Computed values

Compound, Case, Method, Remark, Result
Si dangling bond (backed by three Si) with added CH3 near the interface of SiO2 on Si0.75Ge0.25(001) strained to Si, at a depth of 0.8 Å in the Si₀.₇₅Ge₀.₂₅ from interface 2, DFT-r2SCAN, "one site in one model; the site was built around H, so may be tight; a lower structure may be missing; its depth differs with its charge; not checked against measurements", "passivation reaction energy (negative if exothermic) exchanging atoms with graphite and H2 molecules (Fermi level at mid-gap of Si0.75Ge0.25) -1.24 eV; ΔE_pass for CH₄ → 1/2 H₂ passivation (exothermic < 0), E_F at midgap of Si₀.₇₅Ge₀.₂₅ 0.00 eV"
O dangling bond (backed by one Si) with added CH3 near the interface of SiO2 on Si(001) (model 2), "3.8 Å deep in a-SiO₂, measured from interface 2", DFT-HSE06, "one site in one model; its depth differs with its charge; the site was built around H, so may be tight; a lower structure may be missing; not checked against measurements", "passivation reaction energy (negative if exothermic) exchanging atoms with graphite and H2 molecules (Fermi level at mid-gap of Si) -1.38 eV; reaction energy for passivation by CH₄ with release of 1/2 H₂ (E_F at Si mid-gap, negative = exothermic) -0.01 eV"